low-density a-InGaZnO₄ (ρ = 5.53 g/cm³), Ga atom (bonded to 4 O; 3.98 Å from the defect) at an O vacancy holding one H (charge -1; as H on metal; the missing O was bonded to 3 In and 1 Ga; nearest metals Ga at 1.9 Å, In at 2.6 Å, In at 2.7 Å, In at 3.1 Å and Ga at 3.2 Å) by r2SCAN (remark: not checked against measurements; a learned potential made the glass; metals trap two of the electrons, and in HSE06 such forms are almost never as stable as charge +1; includes a lasting rearrangement of the glass; without the cell's charged background, about 0.2 eV higher per unit of positive charge; with the core hole its sign may differ) -> initial-state chemical shift of the Ga 1s binding energy from its mean in the defect-free film 0.18 eV, Ga 1s binding energy shift in the initial-state approximation, relative to the same atom without the defect 0.09 eV